Computed values

crystal & theory & remark & result \\
\hline
tetragonal Ir$_3$Si(001)/triclinic HfZrO$_4$(001) [baddeleyite (001)] interface & r2SCAN+rVV10 & this method failed a lab check: work of separation & work per unit area to separate the interface into two free surfaces 1.89 J m⁻² \\
cubic ThO$_2$(110)/cubic Cu$_3$VS$_4$(110) interface & r2SCAN+rVV10 & - & work per unit area to separate the interface into two free surfaces 1.02 J m⁻²; closest atomic contact across the interface 1.89 Å; interfacial dipole -1.56 eV \\
R-3m KHoS2(10-14) on P63/mmc MoSe2(0001) & r2SCAN+rVV10 & - & work per unit area to separate the interface into two free surfaces 0.334 J m⁻²; closest atomic contact across the interface 3.44 Å; interfacial dipole -0.248 eV \\
orthorhombic HfSi$_2$(021)/face-centered cubic Al(111) interface & r2SCAN+rVV10 & - & work per unit area to separate the interface into two free surfaces 2.02 J m⁻²; closest atomic contact across the interface 2.41 Å; contact potential difference V$_{CPD}$ 0.810 eV \\
cementite-type Cr$_3$C(010)/hexagonal WC(11$\bar{2}$0) interface & r2SCAN+rVV10 & - & work per unit area to separate the interface into two free surfaces 6.06 J m⁻²; closest atomic contact across the interface 1.93 Å; contact potential difference V$_{CPD}$ -0.145 eV \\
I41/amd CaCrO4(100) on I41/amd YVO4(100) & r2SCAN+rVV10 & - & work per unit area to separate the interface into two free surfaces 1.25 J m⁻²; closest atomic contact across the interface 2.31 Å; interfacial dipole -0.459 eV \\
body-centered cubic Mo(110)/columbite-type CaNb$_2$O$_6$(010) interface & r2SCAN+rVV10 & this method failed a lab check: work of separation & work per unit area to separate the interface into two free surfaces 1.85 J m⁻² \\
R-3m LiPb(11-20) on P6/mmm LaCu2(10-11) & r2SCAN+rVV10 & - & work per unit area to separate the interface into two free surfaces 1.41 J m⁻²; closest atomic contact across the interface 2.58 Å; contact potential difference V$_{CPD}$ 0.651 eV \\
rhombohedral RbHoO$_2$(10$\bar{1}$4)/cubic K$_2$Se(110) interface & r2SCAN+rVV10 & - & work per unit area to separate the interface into two free surfaces 0.402 J m⁻²; closest atomic contact across the interface 2.67 Å; interfacial dipole -0.0861 eV \\
cubic ZrN(100)/face-centered cubic Al(100) interface & r2SCAN+rVV10 & - & work per unit area to separate the interface into two free surfaces 1.76 J m⁻²; closest atomic contact across the interface 2.21 Å; contact potential difference V$_{CPD}$ -2.20 eV \\
orthorhombic GeSe(001)/tetragonal CuGaSe$_2$(110) interface & r2SCAN+rVV10 & - & work per unit area to separate the interface into two free surfaces 0.420 J m⁻²; closest atomic contact across the interface 2.42 Å; interfacial dipole -0.617 eV \\
cubic LaH$_2$(110)/TiSi$_2$(111) [Fddd] interface, coincidence cell 2 & r2SCAN+rVV10 & - & work per unit area to separate the interface into two free surfaces 1.63 J m⁻²; closest atomic contact across the interface 1.64 Å; contact potential difference V$_{CPD}$ -2.80 eV \\
tetragonal Ba$_4$As$_2$O(001)/t-HfO$_2$(100) interface, coincidence cell 2 & r2SCAN+rVV10 & - & work per unit area to separate the interface into two free surfaces 1.42 J m⁻²; closest atomic contact across the interface 2.49 Å; interfacial dipole -0.526 eV \\
hexagonal Hf$_5$Si$_3$(10$\bar{1}$0)/hexagonal WC(10$\bar{1}$1) interface & r2SCAN+rVV10 & - & work per unit area to separate the interface into two free surfaces 4.31 J m⁻²; closest atomic contact across the interface 2.38 Å; contact potential difference V$_{CPD}$ -0.530 eV \\
A15 Nb$_3$Au(100)/rhombohedral Ti$_2$O$_3$(01$\bar{1}$2) interface & r2SCAN+rVV10 & - & work per unit area to separate the interface into two free surfaces 2.79 J m⁻²; closest atomic contact across the interface 2.15 Å; contact potential difference V$_{CPD}$ 0.952 eV \\
tetragonal WSi$_2$(001)/monoclinic NbTe$_2$(20$\bar{1}$) interface & r2SCAN+rVV10 & - & work per unit area to separate the interface into two free surfaces 1.01 J m⁻²; closest atomic contact across the interface 2.59 Å; contact potential difference V$_{CPD}$ -0.481 eV \\
hexagonal Na$_3$Sb(10$\bar{1}$1)/cubic RbI(100) interface & r2SCAN+rVV10 & - & work per unit area to separate the interface into two free surfaces 0.303 J m⁻²; closest atomic contact across the interface 3.13 Å; interfacial dipole 0.344 eV \\
Pm-3m CuAu3(111) on Pcca BiGaO3(010) & r2SCAN+rVV10 & this method failed a lab check: work of separation & work per unit area to separate the interface into two free surfaces 0.421 J m⁻² \\
R-3m PtCoO2(01-12) on P63/mmc CuScO2(10-10) & r2SCAN+rVV10 & this method failed a lab check: work of separation & work per unit area to separate the interface into two free surfaces 1.27 J m⁻² \\
defect chalcopyrite ZnAl$_2$Te$_4$(100)/cubic CdS(100) interface & r2SCAN+rVV10 & - & work per unit area to separate the interface into two free surfaces 1.61 J m⁻²; closest atomic contact across the interface 2.22 Å; interfacial dipole -0.566 eV \\
cubic SrZrO$_3$(100)/cubic GaSb(100) interface, coincidence cell 2 & r2SCAN+rVV10 & - & work per unit area to separate the interface into two free surfaces 1.27 J m⁻²; closest atomic contact across the interface 1.86 Å; interfacial dipole -1.42 eV \\
tetragonal InBi(001)/fcc Cu(110) interface, coincidence cell 2 & r2SCAN+rVV10 & - & work per unit area to separate the interface into two free surfaces 1.53 J m⁻²; closest atomic contact across the interface 2.64 Å; contact potential difference V$_{CPD}$ -0.0354 eV \\
cubic Mg$_2$Si(111)/hexagonal MoTe$_2$(0001) interface & r2SCAN+rVV10 & - & work per unit area to separate the interface into two free surfaces 0.397 J m⁻²; closest atomic contact across the interface 3.00 Å; interfacial dipole -0.590 eV \\
M'-type GdTaO$_4$(001)/ferroelectric orthorhombic HfO$_2$(210) interface & r2SCAN+rVV10 & - & work per unit area to separate the interface into two free surfaces 1.79 J m⁻²; closest atomic contact across the interface 2.09 Å; interfacial dipole -0.204 eV \\